First-principles data

| formula | case | functional | remark | result |
|---|---|---|---|---|
| β2(2×4) GaAs (001) slab with an otherwise bare surface | reaction PH3(g) + Cl* → PH2* + HCl(g) (exchange with a surface group; the molecule's H atom bonds to the surface group's Cl atom, and the rest of the molecule stays on the surface) at a surface Ga atom at the trench's edge, a neighbouring As bears H, 2.55 nm² cell | r2SCAN+rVV10 | - | zero-point energy correction to the activation energy from the adsorbed state -0.15 eV; ZPE(TS) − ZPE(separated reactants) -0.06 eV; change in the pre-reaction adsorption energy on including ZPE 0.08 eV; difference in zero-point energy between the separated products and the separated reactants (products minus reactants) -0.03 eV |
| Pd(111) with 1.0 Cl per nm² on its terrace | etch step *PdCl + *Cl → PdCl2(g) (the Pd is an adatom, and takes Cl from the terrace), 1.05 nm² cell | r2SCAN+rVV10 | r2SCAN+rVV10's magnetism here may be an artefact | zero-point-energy contribution to the activation barrier -0.01 eV |
| Si(100)-(2×1), with one Br on each dimer atom | etch step (*Si)2(*SiBr)SiBr + H2O(g) → (*Si)2(*SiBr)Si(OH) + HBr(g) (H2O replacing Br), 1.18 nm² cell | r2SCAN+rVV10 | the saddle covers only a later part of the step; the saddle may be that of another motion | ZPE correction to the activation energy from the adsorbed state -0.07 eV; ΔZPE (separated reactants → TS) -0.01 eV |
| hydroxylated rutile SnO2(110) with 4.7 terminal OH and 4.7 bridging OH per nm² | reaction O-H* + InMe2(dmp) → O-InMe(dmp)* + CH4 (first ligand exchange; dmp = 3-dimethylaminopropyl), 1.29 nm² cell | r2SCAN+rVV10 | other bonds change too; sensitive to the slab's thickness | zero-point energy correction to the activation energy from the adsorbed state -0.09 eV; ZPE(TS) − ZPE(separated reactants) -0.08 eV; difference in zero-point energy between the separated products and the separated reactants (products minus reactants) 0.00 eV |
| hydrogen-covered germanium (001) 2×1 surface | reaction Si3H8(g) + H* → Si2H5* + SiH4(g) (exchange with a surface group; the molecule's Si atom gives one of its own H atoms to the leaving group, and takes the surface's) at a surface Ge atom, 2.56 nm² cell | r2SCAN+rVV10 | - | zero-point energy correction to the activation energy from the adsorbed state -0.06 eV; ZPE(TS) − ZPE(separated reactants) -0.03 eV; change in the pre-reaction adsorption energy on including ZPE 0.03 eV; difference in zero-point energy between the separated products and the separated reactants (products minus reactants) 0.00 eV |
| F-terminated α-Al2O3(0001) (10.2 F/nm²) | ligand transfer F* + Zn(CH3)2 → CH3* + ZnF(CH3), which hands CH3 to a top Al atom (originally bonded to 2 O and 2 F), 1.37 nm² cell | r2SCAN+rVV10 | the starting site has a lower form | zero-point correction to the activation barrier from the adsorbed state 0.00 eV; ΔZPE of the transition state relative to the separated reactants 0.04 eV; ZPE contribution to the adsorption energy of the unreacted adsorbed state 0.04 eV; reaction ZPE change, ΔZPE_rxn (separated products minus separated reactants) 0.00 eV |
| 4H-SiC(0001), with one H on each top Si atom | reaction Si-H* + ZnEt2 → Si-ZnEt* + C2H6 (ligand exchange on a hydrogen-ended surface), 0.98 nm² cell | r2SCAN+rVV10 | on the hexagonally stacked one of this polytype's two terraces | zero-point energy correction to the activation barrier from the adsorbed state -0.06 eV; ΔZPE (separated reactants → transition state) -0.04 eV; vibrational zero-point contribution to the adsorption energy ΔE_ads in the pre-reaction complex 0.01 eV; ΔZPVE from isolated reactants to isolated products 0.06 eV |
| amorphous Si2N2O with 1.7 NH2, 3.4 OH and 3.4 NH per nm² | etch step (*N)(*O)2Si(NH2) + HF(g) + HF(g) → (*O)2SiF(NH2) + *NH + HF(g) (HF breaking the Si-N back bond, with a second HF as the proton's relay), at the Si that starts bonded to O at 1.63, O at 1.64, N at 1.71 and N at 1.72 Å, whose 1.72 Å bond breaks, 1.18 nm² cell | r2SCAN+rVV10 | one patch of a glass that a learned potential made; one site of one small amorphous model; the saddle covers only part of the step; the surface is metastable, as it has a lower form | ZPE correction to the activation energy from the adsorbed state -0.04 eV; ΔZPE (separated reactants → TS) 0.12 eV |
| Cl-covered Ru(10-10) (1.1 Cl atoms per nm² on the terrace) | etch step *RuCl2 + *Cl → RuCl3(g) (the Ru is an adatom, and takes Cl from the terrace), 0.92 nm² cell | r2SCAN+rVV10 | its electronic state is in doubt; r2SCAN+rVV10's magnetism here may be an artefact | zero-point-energy contribution to the activation barrier -0.01 eV |
| SiO2(101) surface in the α-cristobalite phase with a silanol number of 4.9 OH/nm² (single silanols) | etch step (*O)3SiCl + HCl(g) + H2O(g) → (*O)2SiCl2 + *OH + H2O(g) (HCl breaking the Si-O back bond, with H2O as the proton's relay), 1.63 nm² cell | r2SCAN+rVV10 | a proton is already shared or passed in the adsorbed state | ZPE correction to the activation energy from the adsorbed state -0.10 eV; ΔZPE for co-adsorption of both molecules prior to reaction 0.26 eV |
| β-Si3N4(0001) with 6.0 Si-H and 6.0 NH per nm² | etch step (*N)2(*NH)SiH + HF(g) + HF(g) → (*N)2SiHF···*NH2 + HF(g) (HF adding across the Si-N back bond (to *NH), with a second HF as the proton's relay), 1.50 nm² cell | r2SCAN+rVV10 | - | ZPE correction to the activation energy from the adsorbed state 0.05 eV; ΔZPE (separated reactants → TS) 0.19 eV; ΔZPE for co-adsorption of both molecules prior to reaction 0.14 eV; zero-point correction ΔE_ZPE to the energy of reaction from isolated reactants to isolated products 0.17 eV |
| clean InAs(111)B-2×2 | reaction AsH2C(CH3)3(g) → AsHC(CH3)3* + H* (dissociative adsorption) at two atoms of one trimer (bare As and bare As), 1.92 nm² cell | r2SCAN+rVV10 | - | zero-point energy correction to the activation energy from the adsorbed state -0.07 eV; ZPE(TS) − ZPE(separated reactants) -0.07 eV; change in the pre-reaction adsorption energy on including ZPE 0.00 eV; difference in zero-point energy between the product and the separated reactants (product minus reactants) 0.00 eV |
| bare GaSb(110) | etch step CH3Cl(g) → CH3 (on 1 Sb) + Cl (on 1 Ga) (CH3Cl breaking its C-Cl bond), 1.58 nm² cell | r2SCAN+rVV10 | - | ZPE correction to the activation energy from the adsorbed state -0.03 eV; ΔZPE (separated reactants → TS) -0.01 eV; ZPE(adsorbed reactant state) − ZPE(separated reactants) 0.02 eV; ΔE_ZPE for forming the product from the separated reactants -0.02 eV |